Computed values

At the r2SCAN meta-GGA level, phosphorus at an interstitial site (P_{i}) in TiSi in Pnma, no. 62 (under 1 bar each of PH3 and H2, if no compound forms) (remark: not checked against measurements) shows a log10 of the solubility in P atoms per host atom (100 °C) of -40.1, a log10 of the solubility in P atoms per host atom (400 °C) of -22.0 and a log10 of the solubility in P atoms per host atom (800 °C) of -13.5.

According to r2SCAN+rVV10, a stack of two WSSe monolayers with opposing dipoles (S-W-Se/Se-W-S) in the AbA BcB arrangement (under a vertical pressure of 2 GPa, sites lettered from the bottom, anions in capitals) (remark: not checked against measurements) has a valence band maximum relative to the vacuum above (at Γ) of -5.777 eV, a share of the valence band maximum on layer 1 from the bottom of 44 %, a share of the valence band maximum on layer 2 from the bottom of 56 %, a conduction band minimum relative to the vacuum above (at 0.55 of the way from Γ to K) of -4.269 eV, a share of the conduction band minimum on layer 1 from the bottom of 59 % and a share of the conduction band minimum on layer 2 from the bottom of 41 %.